We ran r²SCAN+U on orthorhombic sodium vanadium oxide NaV₂O₄ (Pmmn) and found that its lowest optical vibration is -48 cm⁻¹.
We ran derived from AMSET without the carriers' screening of phonons (r²SCAN's bands fitted to HSE06's, with spin-orbit coupling), and from the phonons' Boltzmann equation (r²SCAN+rVV10) on rock salt magnesium selenide and found that its peak figure of merit with holes at 600 K for the lattice scaled from 300 K is 0.091.
We ran r2SCAN on BiScSe (P4/nmm) and found that its shear modulus is 33 GPa and its Young's modulus is 82 GPa.
We ran PBE0 on CaFe2O4-type BaDy₂O₄ and found that its energy of formation is -3.4 eV per atom.
We ran r2SCAN on the (0001) surface of Li2ZnSi (P63/mmc) and found that its work function is 2.2 eV.
We ran r2SCAN on hexagonal RaSc(BO₃)F₂ (P-62c) and found that its volume is 14 Å³ per atom.
When rhombohedral cobalt manganese oxide CoMnO₃ (R-3) is calculated with r2SCAN, the shear modulus is 88 GPa and the Young's modulus is 231 GPa.
When benjaminite (Ag₃Bi₇S₁₂) is calculated with r²SCAN+rVV10, without spin-orbit coupling, over all directions, the mean electron mass is 0.35 electron masses.